With r2SCAN+rVV10, we obtain for a surface Hf atom (bonded to 4 O and 2 F, and to F of the adsorbate; 0.8 Å below the adsorbate-free surface's top heavy atom) beside reacted NF3 (split into NO (with O from the slab, with no bond to the surface) and 3 × F (on Hf)) on fluorinated monoclinic HfO2(001), with 7.6 bridging F per nm² (coverage 0.95 per nm²) (remark: one of several forms of this termination; the surface is metastable, as it has a lower form; other products may be lower) a shortest Hf–O bond length of 1.94 angstrom, a longest Hf–O bond length of 2.52 angstrom, a shortest Hf–F bond length of 2.09 angstrom, a longest Hf–F bond length of 2.22 angstrom and a distance from surface Hf to the bonded F atom of the adsorbate of 1.90 angstrom.